Computed values

H interstitial near the interface of SiO2 on both c-plane faces of 4H-SiC (model no. 3), 2.3 Å into the 4H-SiC from interface 2, the C face, (000-1), of 4H-SiC against SiO2, bonded to 1 C at charge +1, bonded to 3 Si at charge -1 / TASK (remark: one site in one model; a metastable level in HSE06; the same calculation in HSE06 missed its lab check) / transition level above valence band of 4H-SiC (+1/0) 2.57 eV